{"compound": "RbNi2Se3", "space_group": "R-3m, rhombohedral", "method": "derived from perturbation theory for the dielectric response (r2SCAN)", "maximum principal refractive index n_max": 4.06, "average Ni BEC [e]": 0.30}
{"compound": "Mg2TiO4", "space_group": "R3m, rhombohedral", "method": "r2SCAN", "ε_inf": 3.69, "frequency of the softest optical mode at the Brillouin-zone center [cm⁻¹]": 158, "max. Gamma-point phonon frequency (incl. LO/TO splitting) [cm⁻¹]": 822}